{"formula": "ZnGa₂SnN₄", "sg": "I-42m, No. 121", "xc": "PET-OMat-S (machine-learned potential)", "elastic constant C44 [GPa]": 117.9, "Poisson's ratio (Hill average)": 0.258, "longitudinal speed of sound in a polycrystal [km/s]": 6.476, "transverse speed of sound in a polycrystal [km/s]": 3.696, "elastic Debye temperature [K]": 522.7}
{"formula": "La₂Co₂PbSi", "sg": "P4mm, No. 99", "xc": "MACE-MPA-0 (machine-learned potential)", "elastic constant C44 [GPa]": 23.45, "Poisson's ratio (Hill average)": 0.276, "longitudinal speed of sound in a polycrystal [km/s]": 3.603, "transverse speed of sound in a polycrystal [km/s]": 2.005, "elastic Debye temperature [K]": 235.2}
{"formula": "SrLa₂Ga₃", "sg": "P4/mmm, No. 123", "xc": "MACE-MPA-0 (machine-learned potential)", "elastic constant C44 [GPa]": 30.38, "Poisson's ratio (Hill average)": 0.273, "longitudinal speed of sound in a polycrystal [km/s]": 3.489, "transverse speed of sound in a polycrystal [km/s]": 1.951, "elastic Debye temperature [K]": 213.9}
{"formula": "GdAgO", "sg": "P4/nmm, No. 129", "xc": "MACE-MPA-0 (machine-learned potential)", "elastic constant C44 [GPa]": 20.92, "Poisson's ratio (Hill average)": 0.297, "longitudinal speed of sound in a polycrystal [km/s]": 3.704, "transverse speed of sound in a polycrystal [km/s]": 1.990, "elastic Debye temperature [K]": 246.3}
{"formula": "Zr₂Ti₂PbP", "sg": "I4mm, No. 107", "xc": "MACE-MPA-0 (machine-learned potential)", "elastic constant C44 [GPa]": 72.67, "Poisson's ratio (Hill average)": 0.320, "longitudinal speed of sound in a polycrystal [km/s]": 5.303, "transverse speed of sound in a polycrystal [km/s]": 2.729, "elastic Debye temperature [K]": 340.5}
{"formula": "Ta3Mo5", "sg": "P4mm", "xc": "EAM (force field)", "elastic constant C44 [GPa]": 102.7, "Poisson's ratio (Hill average)": 0.315, "longitudinal speed of sound in a polycrystal [km/s]": 5.272, "transverse speed of sound in a polycrystal [km/s]": 2.739, "elastic Debye temperature [K]": 359.2}
{"formula": "AgAlSiSe₄", "sg": "I-4, No. 82", "xc": "PET-OMAD-S (machine-learned potential)", "elastic constant C44 [GPa]": 27.46, "highest zone-centre vibration of the computed cell [cm⁻¹]": 416.1, "Poisson's ratio (Hill average)": 0.270, "longitudinal speed of sound in a polycrystal [km/s]": 3.645, "transverse speed of sound in a polycrystal [km/s]": 2.046, "elastic Debye temperature [K]": 236.0}
{"formula": "La₂AuCu", "sg": "Fm-3m, No. 225", "xc": "BEEF-vdW", "elastic constant C44 [GPa]": 20.43, "Poisson's ratio (Hill average)": 0.355, "longitudinal speed of sound in a polycrystal [km/s]": 3.115, "transverse speed of sound in a polycrystal [km/s]": 1.478, "elastic Debye temperature [K]": 165.8}
{"formula": "Sr₄N₂HI", "sg": "R-3m, No. 166", "xc": "PET-OMat-S (machine-learned potential)", "elastic constant C44 [GPa]": 23.03, "Poisson's ratio (Hill average)": 0.207, "longitudinal speed of sound in a polycrystal [km/s]": 4.067, "transverse speed of sound in a polycrystal [km/s]": 2.471, "elastic Debye temperature [K]": 282.7}
{"formula": "TiVN", "sg": "P4/nmm, No. 129", "xc": "MACE-MPA-0 (machine-learned potential)", "elastic constant C44 [GPa]": 105.9, "Poisson's ratio (Hill average)": 0.264, "longitudinal speed of sound in a polycrystal [km/s]": 8.085, "transverse speed of sound in a polycrystal [km/s]": 4.576, "elastic Debye temperature [K]": 681.1}